ScY3O6 (R-3, no. 148) / hybrid DFT (HSE06) / theoretical E_g 6.22 eV
CrCa2O3I (P4/nmm, no. 129), on the lattice of Ca2CrO3Br / HSE06+D3(BJ) / magnetic moment 0.43 μ_B/atom
MoNa2F6 (P-31m, no. 162), -0.75% biaxial strain in the (10-10) plane / hybrid DFT (HSE06) / maximum local spin moment 1.736 μ_B
C10H24Cu2N4O8 (P-1, no. 2) / HSE06+D3(BJ) (remark: not the ground state) / theoretical E_g 3.33 eV
InCoRe (I4mm, no. 107) / DFT (PBEsol) (remark: without LO-TO splitting) / maximum zone-center phonon frequency (no LO-TO splitting) 246 cm⁻¹
Mn2La2O5 (Pbam, no. 55), +4.5% shear strain between [001] and [010] / DFT (PBEsol) / magnetic moment 0.80 μ_B/atom
HgIr7 (Fm-3m, no. 225) / DFT (PBEsol) / volume 14.7 A^3/atom
Ga3ZnNi4La2 (P-4m2, no. 115) / SCAN+rVV10 (remark: doubtful: it includes the strain energy of another functional's geometry) / ΔH_f -0.54 eV atom⁻¹
SnNbS2Se2 (P-3m1, no. 164), -0.5% biaxial strain in the (0001) plane / rev-vdW-DF2 / electronic density of states near the Fermi level (within about 0.2 eV) 0.372 states/eV per atom / energy difference ΔE with respect to the unstrained lattice 0.615 meV atom⁻¹ / ⟨σ_∥⟩ (tension positive) -0.779 GPa
beta-O (R-3m) / HSE06+D3(BJ) / volume 18.8 A^3/atom
Pt3Co7Fe2 (Cm, no. 8), -1% biaxial strain in the (001) plane / hybrid DFT (HSE06) / magnetic moment 1.76 μ_B/atom
In5SbTe9 (P31m, no. 157) / SCAN+rVV10 / electronic density of states near the Fermi level (within about 0.4 eV) 0.271 states/eV per atom
KCN5O2 (Cc, no. 9) / DFT (r2SCAN) / volume 13.8 A^3/atom
Al4Ga4Se7S (P3m1, no. 156), +1.5% biaxial strain in the (0001) plane / rVV10 / reciprocal of the direction-averaged inverse hole effective mass 0.177 m_e / energy difference ΔE with respect to the unstrained lattice 3.653 meV atom⁻¹ / ⟨σ_∥⟩ (tension positive) 1.505 GPa
RhCoFe4 (F-43m, no. 216) / hybrid DFT (HSE06) / theoretical E_g 0.00 eV
Fe2WCSn (P4/mmm, no. 123), -2% biaxial strain in the (001) plane / DFT (PBEsol) (remark: doubtful) / MAE (positive for easy axis) 0.247 meV atom⁻¹ / MCA energy density (+ easy axis, − easy plane) 3.224 MJ/m³